1. trigonal CaSb₂O₆ (101̄2) covered by hexagonal CdSe (112̄0): r²SCAN+rVV10 with HSE06 band edges valence band step from CaSb₂O₆ to CdSe 2.83 eV, conduction band step from CaSb₂O₆ to CdSe -0.52 eV